DFT results

clean Si(100)-p(2×2) surface with asymmetric dimers, N atom (bonded to 2 H and N, and to Si of the surface) of intact adsorbed N2H4, coverage 0.85 per nm² by PBEsol ΔSCF on r2SCAN+rVV10 geometries (remark: not checked against measurements; at best metastable, as a reacted form is lower) -> core-level N 1s binding-energy shift (relative to N bonded to 2 H and N in gaseous N2H4) 0.99 eV
(0001)-oriented β-Si3N4 with surface concentrations of 6.0 × 10¹⁴ NH2/cm² and 6.0 × 10¹⁴ NH/cm², N atom (in Cl2H2HfN; bonded to 2 H and Hf; accepting an H bond from N) of the adsorbed product of the step N-HfCl3* + NH3 → N-HfCl2(NH2)* + HCl (earlier: HfCl4 binds at N-H and loses Cl as HCl), coverage 0.67 per nm² by r2SCAN ΔSCF on r2SCAN+rVV10 geometries (remark: not checked against measurements; the product may have lower forms) -> core-level N 1s binding-energy shift (relative to N bonded to 3 H in gaseous NH3) -4.36 eV, initial-state part of the N 1s shift (relative to N bonded to 3 H in gaseous NH3) -1.61 eV, final-state (screening) part of the N 1s shift (relative to N bonded to 3 H in gaseous NH3) -2.75 eV
wurtzite AlN in P63mc, interstitial N, charge -3, atom: N with 5 Al at 1.78 to 2.03 Å, part of the defect by r2SCAN ΔSCF (remark: such values missed their lab check) -> core-level N 1s binding-energy shift (relative to the perfect crystal) -3.75 eV, initial-state part of the N 1s shift (relative to the perfect crystal) -3.62 eV, final-state (screening) part of the N 1s shift (relative to the perfect crystal) -0.13 eV
α-cristobalite SiO2(101) surface with 4.9 single silanol groups per nm², N atom (in CH5AlN; bonded to 2 H and Al; accepting an H bond from O) of the adsorbed product of the step O-AlMe2* + NH3 → O-AlMe(NH2)* + CH4 (earlier: AlMe3 monomer binds at O-H and loses Me as CH4), coverage 0.61 per nm² by r2SCAN ΔSCF on r2SCAN+rVV10 geometries (remark: not checked against measurements; the product may have lower forms) -> core-level N 1s binding-energy shift (relative to N bonded to 3 H in gaseous NH3) -1.56 eV, initial-state part of the N 1s shift (relative to N bonded to 3 H in gaseous NH3) 0.16 eV, final-state (screening) part of the N 1s shift (relative to N bonded to 3 H in gaseous NH3) -1.72 eV
adsorbate-free Ir(111), N atom (in N2; bonded to N) of reacted N2O (split into N2 (on Ir) and O (on Ir)), coverage 0.98 per nm² by r2SCAN ΔSCF on r2SCAN+rVV10 geometries (remark: not checked against measurements; other products may be lower) -> core-level N 1s binding-energy shift (relative to N bonded to N in gaseous N2O, after adding the adsorbate-free surface's work function) -4.00 eV, initial-state part of the N 1s shift (relative to N bonded to N in gaseous N2O, after adding the adsorbate-free surface's work function) 0.70 eV, final-state (screening) part of the N 1s shift (relative to N bonded to N in gaseous N2O, after adding the adsorbate-free surface's work function) -4.70 eV
Si3N4 on polar Al0.25Ga0.75N surfaces, N atom (bonded to 3 Si at 1.65 to 1.76 Å; 3.0 Å from the defect's centre; 5.5 Å into the amorphous Si3N4 from the interface at the metal face (0001) of Al0.25Ga0.75N) at an N vacancy (charge +1; 3.4 Å into the amorphous Si3N4 from the interface at the metal face (0001) of Al0.25Ga0.75N) in a stack by r2SCAN ΔSCF on HSE06 geometries (remark: atoms' shifts narrowly missed their lab check; one small model of the interface; includes this model's interface dipole) -> core-level N 1s binding-energy shift (relative to the mean line inside the Al0.25Ga0.75N without the defect) 0.51 eV
sinoite (Si2N2O), V_O-F_O pair, charge -1, atom: N with 3 Si at 1.72 to 1.93 Å, 2.6 Å from the defect by r2SCAN ΔSCF (remark: such values missed their lab check) -> core-level N 1s binding-energy shift (relative to the perfect crystal) -1.46 eV, initial-state part of the N 1s shift (relative to the perfect crystal) -0.99 eV, final-state (screening) part of the N 1s shift (relative to the perfect crystal) -0.47 eV
non-crystalline HfO2 carrying 6.7 OH per nm² of surface, N atom (in C8H25N4Sn; bonded to 2 C and Sn; accepting an H bond from O) of reacted Sn(NMe2)4 (turned into C8H25N4Sn (with H from the slab, on Hf and O)), coverage 0.84 per nm² by r2SCAN ΔSCF on r2SCAN+rVV10 geometries (remark: not checked against measurements; one small patch, and a learned potential made the glass; other products may be lower) -> core-level N 1s binding-energy shift (relative to N bonded to 2 C and Sn in gaseous Sn(NMe2)4) -0.56 eV, initial-state part of the N 1s shift (relative to N bonded to 2 C and Sn in gaseous Sn(NMe2)4) 0.42 eV, final-state (screening) part of the N 1s shift (relative to N bonded to 2 C and Sn in gaseous Sn(NMe2)4) -0.98 eV